| Crystal | System | Method | Mg-Cl distance [Å] | Mg-N distance [Å] | Cl-Mg-N angle [degrees] |
|---|---|---|---|---|---|
| gaseous MgCl(NEtMe) | name: chloro(ethylmethylamido)magnesium | ωB97X-D3(BJ) | 2.187 | 1.889 | 177 |